{"compound": "CaEuFe4Si4", "space_group": "Cmmm", "method": "GGA-PBEsol", "first-shell Fe bond distance (max.) [angstrom]": 2.259}
{"compound": "cubic LaAlO3", "system": "-2% biaxial strain in the (001) plane", "method": "r²SCAN", "strain energy per atom [meV/atom]": 11.97, "mean in-plane normal stress in the tension-positive convention [GPa]": -8.898}
{"compound": "Ce2FeRuSi2", "space_group": "P-4m2", "method": "GGA-PBEsol", "density [g/cm3]": 7.410, "mean nearest-neighbour distance [angstrom]": 2.570, "lattice parameter a [angstrom]": 4.085, "unit cell dimension c [angstrom]": 6.625, "mean Fe-site bond distance (CN = 4) [angstrom]": 2.388}
{"compound": "Ir3Au5", "space_group": "P4/mmm", "system": "on the lattice of Ir3Rh5", "method": "GGA-PBEsol", "calculated band gap [eV]": 0.0}
{"compound": "Ba2ZnF6", "space_group": "I4/mmm", "system": "-2% biaxial strain in the (110) plane", "method": "r²SCAN", "volume per atom [Å^3/atom]": 15}
{"compound": "CaPbCl4", "space_group": "C2/m", "method": "r²SCAN+rVV10", "calculated lowest direct band-gap energy E_dir [eV]": 4.134}
{"compound": "PtNiF2", "space_group": "R-3m", "system": "+3.6% biaxial strain in the (0001) plane", "method": "mBEEF", "net magnetization [Bohr magnetons per atom]": 0.5}
{"compound": "Hf2CoSi2", "space_group": "C2/m", "method": "LDA", "remark": "doubtful: it includes the strain energy of another functional's geometry", "formation energy from the elements [eV per atom]": -0.9}